First-principles data

the gas-phase dissociative electron attachment e⁻ + Si(nPr)Cl → SiCl + nPr⁻ was studied in CCSD(T)//ωB97X-D3(BJ) (remark: not checked against measurements), where its E_th (thermochemical, 0 K) equals 3.00 eV.
Within ωB97M-V//ωB97X-D3(BJ), the gas-phase dissociative ionization e⁻ + SnF4(NCMe) → SnF4⁺ + MeCN + 2 e⁻ (NCMe: acetonitrile) (remark: not checked against measurements) is found to have an E_th (thermochemical, 0 K) of 14.79 eV.
the dissociative (e,2e) ionization of gas-phase W(C₂H₄)(CO)₅ to CO⁺ and neutral W(C₂H₄)(CO)₄ was studied in PBE0-D3(BJ)//ωB97X-D3(BJ) (remark: not checked against measurements), where its E_th (thermochemical, 0 K) equals 15.65 eV.
the gas-phase dissociative ionization e⁻ + SiBr(OMe) → SiBr⁺ + OCH3 + 2 e⁻ was studied in CCSD(T)//ωB97X-D3(BJ) (remark: not checked against measurements), where its E_th (thermochemical, 0 K) equals 12.05 eV.